DFT results

Crystal; Symmetry; Method; Remark; Conduction-band effective mass [m0]
ScSbO4; P21/c; r²SCAN; -; 0.48
Ba2MgS3; Immm; r²SCAN; -; 0.45
AgZn2InS4; I-42m; AM05; -; 0.14
Cd6SeS5; P-62m; HSE06; -; 0.12
ordered AlP0.4Sb0.6; C2; PBEsol; doubtful; 0.32
Al3LuO6; R3; r²SCAN+D3(BJ)-ATM; -; 0.42
ZnBeGe2As4; I-4; HISS; -; 0.22
Si5Sn; I-4m2; WC; doubtful: the gap is so narrow that the bands may be inverted; 0.28
In3GaTe4; Cmcm; r²SCAN; doubtful: the gap is so narrow that the bands may be inverted; 0.17
Co4SbAs3S4; P1; r²SCAN; -; 2.68
SnMgPAs; Cc; LDA; -; 0.09
Al3P2As; C222; LDA+SOC; -; 0.30
AlSiO3; P-31m; MS-PBEl; -; 1.11
BaSbBiO6; P312; r²SCAN+D3(BJ)-ATM; -; 0.51
SnSi5C6; P1; LDA; doubtful: the gap is so narrow that the bands may be inverted; 0.30
ordered SrTi0.5Zr0.5O3; C2/m; SOGGA; -; 0.69
ordered BaYAgSe0.5S2.5; Cm; r²SCAN; -; 0.46
LaSrSbS; R3m; r²SCAN+SOC; -; 0.31
MgZnSi2As4; Pc; r²SCAN; -; 0.31
Ca2RbO6At; R-3; HSE06; -; 0.69
ordered Cd0.25Hg0.25Zn0.5Se0.75Te0.25; P1; PBEsol; -; 0.04
ordered Mg0.5Cd0.25Hg0.25Te; Pm; SOGGA; -; 0.11
CdGaSbSe; R3m; HSE06; -; 0.06
SrSiNb2O8; C2/m; r²SCAN; doubtful; 1.99